| Crystal | System | Theory | Remark | Result |
|---|---|---|---|---|
| *AlHI2 → *AlHI + *I on the Al/Ir-terminated IrAl(110) facet | - | rev-vdW-DF2 | this method missed its lab check; the barrier may be too low, as DFT didn't follow the whole path | E_TS relative to the gas-phase reactant -3.05 eV |
| the reaction Al(CH3CH(CH2)CH3)2I* → Al(CH3CH(CH2)CH3)2* + I* on Al/Sc-terminated Al3Sc(111) | - | optB88-vdW//rev-vdW-DF2 | the same calculation in rev-vdW-DF2 missed its lab check | E_TS relative to the gas-phase reactant -2.11 eV |
| reaction Ru(EtCp)(dmpd)* → Ru(cyclo[C(CH2CH2)CHCHCHCH])(dmpd)* + H* on Ru(10-11) | dmpd: 2,4-dimethylpentadienyl | RPBE//rev-vdW-DF2 | - | E_TS relative to the gas-phase reactant 2.04 eV |
| the reaction CO* → C* + O* on Mo(110) precovered with 7.1 CO per nm² | 1.12 nm² cell | RPBE//rev-vdW-DF2 | the barrier may be too high, as the path starts above the reactants' lowest state; any barrier to entering the layer is left out | E_TS relative to the gas-phase reactant 0.41 eV |
| dissociation of adsorbed SiH3I into adsorbed SiH2I and an adsorbed H atom on Si-terminated PtSi(011) (axes b < a < c) | - | RPBE//rev-vdW-DF2 | - | E_TS relative to the gas-phase reactant 0.49 eV |
| reaction Cu(hfac)2* → Cu(CF3C(O)CC(CF3)O)(hfac)* + H* on Al-terminated θ-CuAl2(001) precovered with 2.7 CH3 per nm² | 1.83 nm² cell, hfac: hexafluoroacetylacetonate | RPBE//rev-vdW-DF2 | the barrier may be too high, as the path starts above the reactants' lowest state; the surface itself rearranges | E_TS relative to the gas-phase reactant 0.18 eV; E_TS(covered) − E_TS(clean), both relative to the gas phase 1.12 eV |
| reaction Rh(MeCp)(chd)* → Rh(cyclo[C(CH2)CHCHCHCH])(chd)* + H* on Rh(111) | chd: 1,3-cyclohexadiene | RPBE//rev-vdW-DF2 | - | E_TS relative to the gas-phase reactant 1.04 eV |
| dissociation of SiI3OC(CH3)(CHC(CH3)(O))* into acac* and SiI3* on Si-terminated RhSi(011) (MnP structure, b < a < c setting) | acac: acetylacetonate | rev-vdW-DF2 | this method missed its lab check; only an estimate, as no saddle converged; a reactant or product has no intact minimum; further bonds break past the saddle | E_TS relative to the gas-phase reactant -1.87 eV |